At the PBEsol level, the Bi2AsTe(10-10) surface [No. 166] (7.8-Å-thick slab) shows a surface energy σ of 0.4 J/m2.
According to r2SCAN+SOC, the TaW3Mo4(100) surface [No. 71] (7.9-Å-thick slab) (remark: doubtful: it includes the strain energy of another functional's geometry) has a surface energy σ of 3.8 J/m2.
At the HSE12 level, the PtPd(11-20) surface [No. 187] (4.1-Å-thick slab) (remark: doubtful: it includes the strain energy of another functional's geometry) shows a surface energy σ of 1.8 J/m2.
According to HSE06, the Ti5Zn2Al(100) surface [No. 139] (4.0-Å-thick slab) (remark: doubtful: it includes the strain energy of another functional's geometry) has a surface energy σ of 1.8 J/m2.
According to MACE-MPA-0 (machine-learned potential), the TaCo6Al5(010) surface [No. 65] (18.3-Å-thick slab) has a surface energy σ of 1.8 J/m2.
At the SevenNet-l3i5 (machine-learned potential) level, the SrPdNiSb2(100) surface [No. 129] (9.0-Å-thick slab) shows a surface energy σ of 0.5 J/m2.
At the HISS+SOC level, the (100) surface plane of platinum monoboride (PtB) [No. 139] (5.7-Å-thick slab) (remark: doubtful: it includes the strain energy of another functional's geometry) shows a surface energy σ of 2.2 J/m2.
At the WC level, the YCu4Al2(101) surface [No. 139] (4.0-Å-thick slab) (remark: doubtful: it includes the strain energy of another functional's geometry) shows a surface energy σ of 1.7 J/m2.
According to HSE06, the (100) surface plane of barium zincate (BaZnO2) [No. 33] (15.8-Å-thick slab) has a surface energy σ of 0.4 J/m2.
According to MACE-MPA-0 (machine-learned potential), the RhPt4Al5(101) surface [No. 83] (5.6-Å-thick slab) has a surface energy σ of 1.4 J/m2.
At the MACE-MPA-0 (machine-learned potential) level, the MgRuNiGa(110) surface [No. 216] (4.2-Å-thick slab) shows a surface energy σ of 1.2 J/m2.
At the r²SCAN level, the La5YIn6(010) surface [No. 71] (7.7-Å-thick slab) shows a surface energy σ of 1.0 J/m2.
According to PET-OMAD-S (machine-learned potential), the HfMoN2(11-20) surface [No. 187] (4.4-Å-thick slab) has a surface energy σ of 2.3 J/m2.
At the PBEsol level, the (100) surface of TaIr [Pmma] (6.9 Å film) shows a surface energy σ of 2.8 J/m2.
According to vdW-DF3-opt2, the Sc2HfIr3(110) surface [No. 123] (6.6-Å-thick slab) (remark: doubtful: it includes the strain energy of another functional's geometry) has a surface energy σ of 2.1 J/m2.
At the HSE06 level, the Cd2HgO3(10-10) surface [No. 166] (5.9-Å-thick slab) (remark: doubtful: it includes the strain energy of another functional's geometry) shows a surface energy σ of 0.6 J/m2.